iron(II) oxide (space group #12) (gap: HSE06, wavelength: 589, thickness: 500) was studied in r²SCAN+U with independent particles and HSE06's gap, where its spread of the onset of absorption between polarisations equals 0.58 eV, its absorption coefficient at 589 nm equals 0.00 per μm, its limiting solar efficiency of a film 500 nm thick equals 4.1 % and its electronic permittivity by independent particles equals 3.21. In the lab, FeO (rocksalt, Fm-3m) shows an electronic permittivity of 9.6 (nonstoichiometric Fe1-xO, infrared). Co2H (space group I41/amd) was studied in r²SCAN, where its density equals 8.50 g/cm³, its energy above competing phases equals 112 meV/atom, its cohesive energy equals 3.82 eV/atom and its states at Fermi level equals 0.71 per eV per atom.